DFT (PBEsol) run on alpha-quartz SiO2(0001) carrying 9.7 geminal silanols per square nanometre, band of the Si-O stretch of OH bonded to Si (3 modes per cell) at the reacting site before the step O-H* + SiMe3(NMe2) → O-SiMe3* + HNMe2, slab model with a cell area of 1.4 nm² (remark: such values missed their lab check in r2SCAN+rVV10; less sure, as it couples to atoms that were held) finished: intensity-weighted harmonic frequency ΣI_iω_i/ΣI_i = 906 cm^-1
r2SCAN meta-GGA run on an extra Hf atom in amorphous Si3N4, charge 0, mean over cells (remark: a learned potential made the glass; the guest binds to a flaw of the glass in some cells) finished: Hf Bader charge, initial configuration of migration = 2.30 e, M_tot at the migration IS = 0.0 μ_B, minimum Hf–neighbour separation at the beginning of the migration path = 2.03 Å, network deformation energy of the glass in the initial configuration of the diffusion hop = 9.36 eV
ωB97M-V/SMD//B3LYP-D4 run on Si-O bond breaking by F⁻(aq) in SiGe modeled as a Si(GeH3)3-OH cluster, explicit solvation by 3 further H2O, 1 mol dm⁻³ etchant, by an associative mechanism (remark: this method missed its lab check) finished: complexation free energy at 25 °C (reactant complex minus separated reactants) = 18.3 kJ mol⁻¹, free energy of the Si–F bond-forming transition state TS1 relative to the isolated reactants at 25 °C = 44.2 kJ mol⁻¹, free energy of the adduct intermediate relative to the isolated reactants at 25 °C = 30.0 kJ mol⁻¹, free energy at 25 °C of the transition state TS2 for Si–O cleavage with 2-fold H transfer relative to the reactants at infinite separation = 85.8 kJ mol⁻¹, product-complex free energy at 25 °C, referenced to the free reactants = 79.2 kJ mol⁻¹
r²SCAN ΔSCF on r²SCAN+rVV10 geometries run on bixbyite In2O3 exposing an adsorbate-free (111) plane, surface In atom (bonded to 5 O, and to N of the adsorbate; 1.2 Å below the adsorbate-free surface's top heavy atom) beside intact adsorbed SiMe3(NMe2), surface coverage 0.56 nm⁻² (remark: its lab check passed, but had no case like this) finished: In 3d5/2 BE shift from the substrate signal = 0.14 eV, initial-state contribution to the substrate-referenced indium 3d5/2 binding-energy shift = 0.13 eV, In 3d5/2 XPS shift due to final-state effects, measured from the substrate's own peak = 0.01 eV
r²SCAN-D4/SMD//B3LYP-D4 run on aqueous cleavage of the Si-H bond of Si-H on the dimer of a nine-atom cage cut from Si(100) and capped with H (a cluster model of silicon) by NH2O⁻, explicit solvation by 3 further H2O, 1 mol dm⁻³ etchant, by an associative mechanism (remark: this method missed its lab check; the change with temperature is unreliable) finished: lg(k/s⁻¹) per bond from Eyring theory at 80 °C and c(etchant) = 1 mol/L = 0.7
HSE06 hybrid DFT run on AlN, Mg_Al–Ca_Al complex, charge +1, spin 3/2, about Cs symmetry, nucleus: Al with 4 N at 1.86 to 1.89 Å, 1.86 Å from the atom with the most spin, mean of 2 alike (remark: a state with opposed spins is lower; the ground state is unsure; the isotropic part lacks core polarization) finished: isotropic component of the aluminum-27 hyperfine interaction = -8.94 MHz, axial part b of the aluminum-27 hyperfine interaction (A∥ = A_iso + 2b) = 0.28 MHz
r²SCAN on HSE06 geometries run on hexagonal La2O3 (P-3m1), Cr on La's site, charge 0, spin 3/2, about Cs symmetry, nucleus: Cr with 4 O at 1.86 to 1.94 Å, part of the defect and with the most spin finished: Voronoi spin population of the atom = 2.729 electrons
HSE06-D3(BJ)//r²SCAN+rVV10 run on hydrogen-terminated Si(001)-2×1 surface, neutral Sb atom on Si's site, computational cell spanning 2.36 nm^2 (remark: a state is metallic, and so sensitive to the k-mesh; its electronic state is in doubt; its k-points omit Γ, so the gap may be too wide) finished: calculated Eg with Sb in the top atomic plane of the slab = 0.05 eV, calculated gap of the thin slab with its surface states (with Sb in the third atomic layer (between the dimer rows)) = 0.08 eV, calculated gap of the thin slab with its surface states (with Sb in the third atomic layer (under a dimer row)) = 0.08 eV, calculated gap of the thin slab with its surface states (with Sb in the fourth atomic layer (between the dimer rows)) = 0.05 eV, calculated gap of the thin slab with its surface states (with Sb in the fourth atomic layer (under a dimer row)) = 0.05 eV, calculated surface-state-inclusive slab gap, Sb in the 6th atomic layer = 0.05 eV
r2SCAN meta-GGA run on layered hexagonal phase of ZnO with cerium on 4.17% of the cation sites and a compensating cation-vacancy concentration of 4.17% of those sites, constrained to stay flat, zero pressure, one Zn44Ce2O48 SQS (remark: not checked against measurements) finished: a = 3.431 Å, cell length c = 4.481 Å
r²SCAN+rVV10 run on clean Al(111), F atom (bonded to 2 Al of the surface; one of 2 alike) of reacted ClF3 (split into Cl (on Al) and 3 × F (on Al)), surface coverage 0.91 nm⁻² (remark: other products may be lower) finished: closest F–Al contact distance to the surface = 1.82 Å, longest adsorbate–surface F–Al bond = 1.88 Å, vertical distance above the highest heavy atom of the adsorbate-free surface = 2.0 Å
rev-vdW-DF2 + harmonic transition-state theory run on outward diffusion of F at the N-terminated ε-TaN(10-11) surface, 1.2 F atoms/nm², from its most stable site 2.15 to 4.3 Å deep to that up to 2.15 Å deep (remark: not checked against measurements; the saddle leads to a state with a displaced host atom) finished: log₁₀(k/s⁻¹) at 200 °C = -15.3, log₁₀(k/s⁻¹) at 300 °C = -10.3, log₁₀(k/s⁻¹) at 400 °C = -6.8
r²SCAN molecular dynamics run on dimerized Si(100) (2×1) with a single F chemisorbed on every dimer atom, one impact of a neutral 50 eV Ar atom, incidence at 55° to the normal, projectile path 1.84 Å from F raised 1.5 Å above the top and 1.23 Å from F raised 1.5 Å above the top, 0 K slab, depths from the highest atom of the host, negative above it (remark: one trajectory, not a mean) finished: ΔE_pot at 421.3 fs = 22.25 eV, ΔE_pot at 463.3 fs = 21.16 eV, ΔE_pot at 505.3 fs = 19.40 eV
vdW-DF2 run on WF6 on an initially clean (100) surface of TiC, coverage 0.82 per nm², reacted: split into WF5 (on C and Ti) and F (on Ti), 1 W-F bond opened (remark: the same calculation in r2SCAN+rVV10 missed its lab check; other products may be lower) finished: E_ads for reactive adsorption from the gas phase (negative if exothermic) = -2.77 eV
PBEsol on r²SCAN geometries run on cobalt interstitial in amorphous Ge2As3Se5, q = +3, EF = Eg/2 above the VBM, average of the lowest-energy sites of all cells (remark: not checked against measurements; a learned potential made the glass; the guest binds to a flaw of the glass in some cells; charge or spin leaves the guest in some cells) finished: heat of solution relative to bulk Co = 1.68 eV, incorporation energy relative to an isolated Co atom = -4.15 eV
r2SCAN meta-GGA run on ZnO (wurtzite), Mn content 4.17% of cation sites, zero pressure, one Zn46Mn2O48 SQS (remark: not checked against measurements) finished: a = 3.241 Å, cell length c = 5.220 Å
rev-vdW-DF2//r²SCAN+rVV10 run on CdF2(111), reaction Cd* + pyridine(g) → Cd(py)* (py = pyridine) at a top Cd atom (originally bonded to 7 F), in-plane supercell area: 1.50 nm2 (remark: not checked against measurements) finished: ΔE_uptake of the ligand = -0.95 eV
rev-vdW-DF2 run on CH2CH2I on Cl-precovered Ru(0001) (5.9 Cl/nm²), periodic surface cell of 1.02 square nanometres finished: shortest C–Ru bond length between adsorbate and surface = 2.18 Å, shortest I–Ru bond length between adsorbate and surface = 2.68 Å, length of the longest C-H bond within the adsorbed species = 1.10 Å, adsorbate C–C bond length = 1.50 Å, d(C–I) in the adsorbate = 2.21 Å
HSE06 hybrid DFT run on 4H-SiC, Tc_Si, 4H polytype, charge 0, spin 1/2, on the quasi-cubic site of Si, about C1 symmetry, nucleus: Si with 4 C at 1.87 to 1.89 Å, 3.12 Å from the atom with the most spin (remark: the isotropic part lacks core polarization) finished: weakest principal silicon-29 hyperfine coupling = -33.0 MHz, ²⁹Si hyperfine parameter A2 (principal values ordered by magnitude) = -33.2 MHz, largest-magnitude principal value of the ²⁹Si hyperfine tensor = -42.3 MHz
PBEsol ΔSCF on r²SCAN geometries run on baddeleyite-type HfO2, Cu_i–Si_Hf complex, charge +1, atom: O with 1 Si at 1.89 Å, 1 Cu at 2.05 Å and 2 Hf at 2.19 to 2.39 Å, 1.9 Å from the defect (remark: such values missed their lab check) finished: O 1s XPS chemical shift vs. the equivalent site in the defect-free crystal = 0.56 eV, O 1s BE shift referenced to the mean over O sites in the pristine host = 0.33 eV
r²SCAN+rVV10//rev-vdW-DF2 run on reaction Ru(CO)4* → Ru(CO)3* + CO* on Ru/Si-terminated CsCl-type RuSi(110) precovered with 4.1 I per nm², periodic surface cell of 0.97 square nanometres (remark: the same calculation in rev-vdW-DF2 missed its lab check on clean surfaces' barriers; the saddle has no imaginary mode on a rigid slab; the saddle is mainly another motion than the bond's breaking; the clean surface's value is doubtful) finished: difference in gas-referenced transition-state energy between the covered and clean surfaces (covered − clean) = 1.09 eV
r²SCAN+rVV10 with PBEsol's Born charges and ε∞ run on Ca4Zr3O10 member of the Ruddlesden-Popper homologous series, single-domain (001) film, -2% epitaxial strain, P21/c phase, parent Ruddlesden-Popper axes a ≤ b, T = 0 K, fixed strain (remark: not checked against measurements; the Ruddlesden-Popper cell can't hold tilts that may lower it) finished: large-signal εr (E ⊥ film plane, ±1 MV/cm) = 33.6, induced out-of-plane polarisation at a field of 1 MV/cm = 2.89 μC cm⁻², energy-storage density W at 1 MV/cm normal to the film = 1.44 J/cm³
RPBE//rev-vdW-DF2 run on the reaction Ir(MeCp)(cod)* + O* → Ir(cod)* + cyclo[C(CH3)(O)CHCHCHCH]* on Ir(111) precovered with 7.4 O per nm², 1.61 nm² cell, cod: 1,5-cyclooctadiene (remark: includes a transfer of charge that depends on the cell, and is probably overstated; the barrier may be too high, as the path starts above the reactants' lowest state; the path may rise further; only an estimate, as no saddle converged) finished: activation barrier from reactants adsorbed at infinite separation = 3.24 eV
ωB97X-D3(BJ) run on gaseous Y(OAc)3, name: tris(acetato)yttrium finished: net Hirshfeld charge on the Y atom = 0.82 e, Hirshfeld charge on each acetato ligand = -0.27 e
r2SCAN meta-GGA run on F_i defect in amorphous In-Ga-Zn oxide, cation ratio In:Ga:Zn = 5:1:3, charge -1, as a fluoride ion, with F bonded to Ga at 2.10 Å, In at 2.33 Å, Zn at 2.35 Å, In at 2.48 Å (remark: a learned potential made the glass) finished: highest harmonic vibrational frequency of the defect atoms (host fixed) = 351 cm^-1, net Bader charge of that fluorine atom = -0.82 e